Calculated properties

## MnHf(SO₄)₃ in #161
HSE06 results
electronic permittivity: 2.46
refractive index: 1.57
birefringence: 0.002
reflectance below the gap: 0.049
electronic polarisability: 20.2 Å³ per formula unit

## Bi3Al5O12 in Ia-3d
r2SCAN results
electronic permittivity: 4.54
ionic permittivity: 30.6
refractive index: 2.13
birefringence: 0.000
reflectance below the gap: 0.130
electronic polarisability: 29.8 Å³ per formula unit

## YBiCu₂O₂Se₂ in #99
HSE06 results
electronic permittivity: 8.42
refractive index: 2.90
birefringence: 0.174
reflectance below the gap: 0.237
electronic polarisability: 22.9 Å³ per formula unit

## Sr3Cr2O8 in P1
HSE06 results
electronic permittivity: 3.68
refractive index: 1.92
birefringence: 0.015
reflectance below the gap: 0.099
electronic polarisability: 20.3 Å³ per formula unit